First-principles data

We ran DFT-r2SCAN on the (110) face of zirconium tantalum nitride (ZrTaN) (P4/nmm) and found that its work function is 3.81 eV.

When the (001) surface of Fe2Co3 (I4/mmm) is calculated with DFT-r2SCAN, the work function is 4.00 eV.

We ran r2SCAN+rVV10 on CuHfSiAs(112) surface (P4/nmm) and found that its work function is 4.51 eV.

We ran DFT-r2SCAN on the (010) surface of Ta3O2 (Aem2) and found that its work function is 3.93 eV.

We ran DFT-r2SCAN on intermetallic Pd<sub>3</sub>Pt<sub>2</sub>(107) surface (I4/mmm) and found that its work function is 5.23 eV.

When the (01-12) face of barium ruthenium iridium oxide (Ba<sub>3</sub>Ru<sub>2</sub>IrO<sub>9</sub>) (R-3m) is calculated with DFT-r2SCAN, the work function is 3.48 eV.

When the (100) face of titanium tantalum silicide (TiTaSi) (Fddd) is calculated with DFT-r2SCAN, the work function is 4.30 eV.

When intermetallic ZrNiIr(10-12) surface (P6<sub>3</sub>/mmc) (no spin) is calculated with DFT-r2SCAN, the work function is 4.34 eV.

We ran DFT-r2SCAN on the (011) face of zirconium copper nitride (Zr<sub>3</sub>CuN) (Cmcm) and found that its work function is 3.51 eV.

We ran DFT-r2SCAN on the (10-11) face of platinum telluride (Pt<sub>3</sub>Te<sub>2</sub>) (R32) and found that its work function is 4.54 eV.

When intermetallic Ta<sub>5</sub>Ru<sub>6</sub>Rh(123) surface (Immm) is calculated with DFT-r2SCAN, the work function is 4.74 eV.

We ran DFT-r2SCAN on CuGe<sub>2</sub>As<sub>3</sub>(010) surface (Cc) and found that its work function is 4.77 eV.

We ran DFT-r2SCAN on the (021) face of zirconium germanide (ZrGe<sub>2</sub>) (Cmcm) and found that its work function is 4.66 eV.

When intermetallic SrAu<sub>2</sub>Bi<sub>4</sub>(110) surface (P4<sub>2</sub>/mnm) is calculated with r2SCAN+rVV10, the work function is 4.24 eV.

We ran r2SCAN+rVV10 on intermetallic Sr<sub>2</sub>NiCu(0001) surface (P6<sub>3</sub>/mmc) (no spin) and found that its work function is 2.82 eV.

When the (001) surface of LaHo2Si4 (Immm) is calculated with DFT-r2SCAN, the work function is 2.61 eV.